Calculated properties

formula	system	functional	remark	result
bare Pt(111)	ordered monolayer of the phosphonic acid C11H23O3P (R-PO(OH)2 → RPO3H* + ½ H2, R = undec-10-enyl), 5 molecules per nm², 1 per cell	r2SCAN+rVV10 on rev-vdW-DF2 geometries	not checked against measurements; includes a rearrangement of the surface	monolayer formation energy per molecule from the uncoated substrate and the vapor (negative values favorable) -1.87 eV
bare w-ZnO(10-10)	ordered monolayer of the carboxylic acid C7H6O2 (R-COOH → RCOO* + H*, R = phenyl, H* on a surface anion), packing density 2.39 molecules/nm², 2 per supercell	optB88-vdW on rev-vdW-DF2 geometries	not checked against measurements	monolayer formation energy per molecule from the uncoated substrate and the vapor (negative values favorable) -2.83 eV
bare Ag(111)	ordered monolayer of the phosphonic acid C11H26NO3P (R-PO(OH)2 → RPO3H* + ½ H2, R = 11-aminoundecyl), 3.97 molecules per nm², 2 per cell	optB88-vdW on rev-vdW-DF2 geometries	not checked against measurements	monolayer formation energy per molecule from the uncoated substrate and the vapor (negative values favorable) -2.60 eV
clean Cu(100)	ordered monolayer of the alcohol C12H26O (R-OH → RO* + ½ H2, R = dodecyl), packing density 4.51 molecules/nm², 2 per supercell	r2SCAN+rVV10 on rev-vdW-DF2 geometries	not checked against measurements	monolayer formation energy per molecule from the uncoated substrate and the vapor (negative values favorable) -1.58 eV; work function Φ of the uncoated substrate 4.65 eV